## diffusion of the interstitial O along the coincidence interface of Al3Sc(111) with Ru(0001), matched at 3:13 surface cells, rotated by 16.1°, Ru strained by 2.7% and 2.7%
DFT-PBEsol results
remark: the same calculation in r2SCAN missed its lab check; an idealized interface
segregation energy relative to the same defect in bulk Al3Sc (negative = favourable): -0.54 eV